First-principles data

transition-state theory on optB88-vdW//r²SCAN+rVV10 predicts that the reaction Cl* + Hf(OtBu)4 → OtBu* + HfCl(OtBu)3 (Hf(OtBu)4 = tetrakis(tert-butoxo)hafnium) on chlorinated monoclinic HfO2(-111), with 2.3 terminal Cl and 6.9 bridging Cl per nm² (1.31 nm² cell, gas at 10 Pa) (remark: not checked against measurements; includes the strain of a crowded layer) has a log10 of the first-order rate constant for desorption of the gaseous product in s⁻¹ at 250 °C of 10.6.